Mg3CdTe4 (space group P-43m), substitutional hydrogen impurity at the tellurium site (H_Te), an ordered alloy by r2SCAN+rVV10 -> Bader charge of the H atom (defect charge +1) -0.83 e, Bader charge of the H atom (defect charge -1) -0.85 e
interstitial H in a stack of amorphous SiO2 between TaN(001) electrodes with 4.0 more O per nm², 3.2 Å inside the electrode from interface 1, 8.0×10¹³ per cm² by DFT-HSE06 (remark: one site in one model) -> Bader charge of the H atom -0.51 e